Calculated properties

La2W3O12 (lanthanum(III) tungstate) (space group C2/c) was studied in r2SCAN+U, where its theoretical bandgap equals 4.38 eV.
Ga2Ge2TeSe (space group R3m) was studied in hybrid DFT (HSE06), where its theoretical bandgap equals 0.91 eV.